[MACE-MPA-0 (machine-learned potential)] Al2La3O9Ti (P-3m1, #164): formation energy = -3.43 eV/atom
[DFT-r2SCAN] MoCo2Cu (I4/mmm): formation energy = 0.20 eV/atom
[DFT-PBEsol] ScZn5 (P6/mmm, #191): formation energy = -0.23 eV/atom
[DFT-r2SCAN] WPdTe3Se (P3m1) (remark: doubtful: it relaxed to a cell whose proportions differ from the given one's by over 8%): formation energy = -0.06 eV/atom
[DFT-PBEsol] CaLa3Ni2Si2 (P1): formation energy = -0.52 eV/atom
[optB88-vdW] Al4CoRh2Ru (R-3m, #166) (remark: doubtful: it includes the strain energy of another functional's geometry): formation energy = -0.85 eV/atom
[DFT (LDA)] ordered Sr0.5Ca0.5Si0.75Ge0.25N (Pm, #6) (remark: doubtful: it includes the strain energy of another functional's geometry): formation energy = -1.14 eV/atom
[DFT-PBEsol] BiF6NO2 (Cmmm, #65) (remark: doubtful: it includes the strain energy of another functional's geometry): formation energy = -1.38 eV/atom
[r²SCAN+SOC] Ca5Mg (C2/m, #12): formation energy = 0.00 eV/atom
[WC] AgAl4NiRu2 (P4mm, #99): formation energy = -0.53 eV/atom
[WC] AuSnAs (C2) (remark: doubtful: it includes the strain energy of another functional's geometry): formation energy = -0.08 eV/atom
[OFR2] CeMgNi2P2 (P-3m1, #164): formation energy = -0.93 eV/atom